Computed values

| Crystal | Space group | System | Theory | Remark | A_iso(¹³C) [MHz] | Dipolar ¹³C hyperfine coupling constant T (A∥ = a_iso + 2T) [MHz] | Local spin population from Voronoi analysis [electrons] |
|---|---|---|---|---|---|---|---|
| C | Fd-3m | Mg on C's site next to O on C's site, charge +1, spin 3/2, about Cs symmetry, nucleus: C with 4 C at 1.53 to 1.55 Å, 2.33 Å from the atom with the most spin, mean of 2 alike | DD-PBE0 on HSE06 geometries | the ground state is unsure | 13.5 | 1.85 | 0.043 |